Computed values

## GaAl2InPAs3 (Pm), (001)-plane biaxial strain: +1.5%
DFT-PBE results
electron effective mass m*: 0.06 m_e

## Cd2ZnF2Br4 (Pmmm)
DFT-r2SCAN results
electron effective mass m*: 0.30 m_e

## Mg7S5Se2 (I-4m2)
DFT-PBEsol results
electron effective mass m*: 0.24 m_e

## β-NaFeO2-type MgSiN2, +3% [100] uniaxial strain, lateral dimensions fixed
DFT-PBEsol results
electron effective mass m*: 0.34 m_e

## Mg3S2Te (P3m1)
DFT-r2SCAN results
electron effective mass m*: 0.26 m_e

## HfSi2O6 (C222), under +3.6% shear between [100] and [001]
GLLB-SC results
electron effective mass m*: 0.61 m_e

## diopside (MgCaSi2O6), (001)-plane biaxial strain: +2%
DFT-PBEsol results
electron effective mass m*: 0.43 m_e

## PbZrBa2O6 (P4/mmm), (001)-plane biaxial strain: +2.4%
rSCAN results
electron effective mass m*: 0.22 m_e

## corundum-type In2O3, (0001)-plane biaxial strain: +1.2%
DFT-PBEsol results
electron effective mass m*: 0.12 m_e
expt.: unstrained In2O3 (Ia-3): electron mass 0.3 m_e (crystalline)

## alpha-LiFeO2-type InLiO2, (001)-plane biaxial strain: -1.2%
RPBE results
electron effective mass m*: 0.26 m_e

## spinel MgRh2O4 (Fd-3m)
revPBE results
electron effective mass m*: 0.62 m_e

## In2ScYN4 (Cm), under +3% shear between [001] and [010]
vdW-DF-cx results
electron effective mass m*: 0.15 m_e